r2SCAN+rVV10 gives ZrNbTe<sub>4</sub> in C2/m a wavelength of the dip in R(λ) of 440 nm and a reflectance at the local minimum of the reflection spectrum of 30 %.
r²SCAN gives HfCo<sub>4</sub>Al in F-43m a wavelength of the dip in R(λ) of 570 nm and a reflectance at the local minimum of the reflection spectrum of 51 %.
r²SCAN gives Hf<sub>3</sub>RuAl<sub>3</sub>Si<sub>2</sub> in P-62m a wavelength of the dip in R(λ) of 510 nm and a reflectance at the local minimum of the reflection spectrum of 47 %.
r²SCAN predicts that ordered Hf<sub>0.5</sub>Zr<sub>0.5</sub>PtCuIn in P-4m2 has a wavelength of the dip in R(λ) of 460 nm and a reflectance at the local minimum of the reflection spectrum of 41 %.
r²SCAN gives HfTcCoSn in F-43m a wavelength of the dip in R(λ) of 420 nm and a reflectance at the local minimum of the reflection spectrum of 39 %.
r²SCAN gives Ca<sub>2</sub>MgAu<sub>2</sub>Al<sub>3</sub> in Cm a wavelength of the dip in R(λ) of 630 nm and a reflectance at the local minimum of the reflection spectrum of 49 %.
r²SCAN gives SrRuN<sub>3</sub> in P2/m a wavelength of the dip in R(λ) of 630 nm and a reflectance at the local minimum of the reflection spectrum of 41 %.
r²SCAN gives Ni<sub>3</sub>AgZn<sub>4</sub> in R-3m a wavelength of the dip in R(λ) of 440 nm and a reflectance at the local minimum of the reflection spectrum of 35 %.
r²SCAN gives YAu<sub>5</sub> in F-43m a wavelength of the dip in R(λ) of 610 nm and a reflectance at the local minimum of the reflection spectrum of 53 %.
r²SCAN gives Sr<sub>2</sub>IrAl<sub>3</sub> in P6<sub>3</sub>/mmc a wavelength of the dip in R(λ) of 620 nm and a reflectance at the local minimum of the reflection spectrum of 45 %.
r²SCAN predicts that Sc<sub>2</sub>Pd<sub>9</sub>Au in P4/mmm has a wavelength of the dip in R(λ) of 660 nm and a reflectance at the local minimum of the reflection spectrum of 46 %.
r²SCAN predicts that HfPd in Pm-3m has a wavelength of the dip in R(λ) of 410 nm and a reflectance at the local minimum of the reflection spectrum of 17 %.
r²SCAN gives Ag2Zn3Ga3 in C2/m a wavelength of the dip in R(λ) of 650 nm and a reflectance at the local minimum of the reflection spectrum of 73 %.
r²SCAN gives ScAg7Zn5 in Imm2 a wavelength of the dip in R(λ) of 410 nm and a reflectance at the local minimum of the reflection spectrum of 55 %.
r²SCAN predicts that CrAl<sub>4</sub> in I4/m has a wavelength of the dip in R(λ) of 500 nm and a reflectance at the local minimum of the reflection spectrum of 58 %.
r²SCAN predicts that Ti<sub>3</sub>Ta in Pmm2 has a wavelength of the dip in R(λ) of 420 nm and a reflectance at the local minimum of the reflection spectrum of 52 %.
r²SCAN predicts that La<sub>6</sub>Cu<sub>5</sub>Au in Immm has a wavelength of the dip in R(λ) of 720 nm and a reflectance at the local minimum of the reflection spectrum of 51 %.
r²SCAN gives YAu<sub>4</sub>GaAl<sub>2</sub> in R-3m a wavelength of the dip in R(λ) of 400 nm and a reflectance at the local minimum of the reflection spectrum of 58 %.
r2SCAN+rVV10 gives In3Te in I4/mmm a wavelength of the dip in R(λ) of 420 nm and a reflectance at the local minimum of the reflection spectrum of 66 %.
r²SCAN predicts that Sc<sub>3</sub>HfZr<sub>2</sub>N<sub>6</sub> in C2/m has a wavelength of the dip in R(λ) of 480 nm and a reflectance at the local minimum of the reflection spectrum of 1 %.
r2SCAN+rVV10 predicts that PtAlTe<sub>4</sub> in C2/m has a wavelength of the dip in R(λ) of 420 nm and a reflectance at the local minimum of the reflection spectrum of 42 %.
r²SCAN gives Nb<sub>2</sub>RuPd<sub>6</sub> in C2/m a wavelength of the dip in R(λ) of 470 nm and a reflectance at the local minimum of the reflection spectrum of 60 %.
r²SCAN gives Sc2CrRu5B2 in P4/mbm a wavelength of the dip in R(λ) of 410 nm and a reflectance at the local minimum of the reflection spectrum of 51 %.
r²SCAN predicts that La2MgNi2 in P4/mbm has a wavelength of the dip in R(λ) of 600 nm and a reflectance at the local minimum of the reflection spectrum of 57 %.
r²SCAN gives YPd8Pt4 in I4/mmm a wavelength of the dip in R(λ) of 410 nm and a reflectance at the local minimum of the reflection spectrum of 57 %.
r²SCAN gives Ti<sub>4</sub>SnC<sub>2</sub>P in P-6m2 a wavelength of the dip in R(λ) of 460 nm and a reflectance at the local minimum of the reflection spectrum of 44 %.
r²SCAN gives Ti<sub>6</sub>MnSe<sub>2</sub> in P-62m a wavelength of the dip in R(λ) of 480 nm and a reflectance at the local minimum of the reflection spectrum of 50 %.
r²SCAN gives CaMg<sub>2</sub>In in F-43m a wavelength of the dip in R(λ) of 610 nm and a reflectance at the local minimum of the reflection spectrum of 66 %.
r²SCAN gives VMo<sub>2</sub>Ir<sub>3</sub> in Pmmm a wavelength of the dip in R(λ) of 720 nm and a reflectance at the local minimum of the reflection spectrum of 60 %.
r²SCAN gives PtZnAl in Cmcm a wavelength of the dip in R(λ) of 570 nm and a reflectance at the local minimum of the reflection spectrum of 41 %.
r²SCAN predicts that FeCo in Imma has a wavelength of the dip in R(λ) of 480 nm and a reflectance at the local minimum of the reflection spectrum of 49 %.
r²SCAN predicts that ScHfPd<sub>4</sub>Ga<sub>2</sub> in P-6m2 has a wavelength of the dip in R(λ) of 580 nm and a reflectance at the local minimum of the reflection spectrum of 33 %.